DFT results

Task: estimate the HISS result for WN (Pnma) (remark: doubtful: it includes the strain energy of another functional's geometry).
Answer: E − E(Cm) 193.9 meV per atom